Calculated properties

Compound; Symmetry; Case; measured; Theory; Remark; Calculated electronic band gap [eV]
Mn4Co3NiAl4Si4; P-43m; -; -; DFT-PBEsol; -; 0.00
Li2Ga2Te3Se; Fmm2; -; -; DFT-PBEsol; -; 0.47
Ru2Ni2SnGeSi2; Pm; -; -; HSE03; doubtful: the step to a band edge, which was taken from another method's bands, may not hold here; 0.00
NbS2; P42/mnm; (001) surface, 6.6 Å film; bulk NbS2 (phase not stated): band gap 0 eV (a metal, no gap); vdW-DF-C09; -; 0.00